formula & space group & case & method & result \\
\hline
ordered P$_2$Se$_{1.5}$S$_{1.5}$ & #4 & - & r²SCAN+D3(BJ) & volume per atom 24 A^3/atom \\
ordered PbSi$_{1.5}$Ge$_{2.5}$ & #44 & - & LDA & density of states N(E) averaged over approximately E$_F$ ± 0.4 eV 0.128 states/eV per atom \\
NbV2Mo & P4/mmm & neutral Mo vacancy, 32-atom cell & r²SCAN & average outward displacement of the defect's nearest neighbors -0.048 Å; maximum change in position of a host atom 0.049 Å \\
YSc6InN8 & P4/mmm & neutral In-on-Sc antisite (site 2 of 3), 32-atom cell & CAM-B3LYP & calculated energy separation between the highest filled and lowest empty states 4.329 eV \\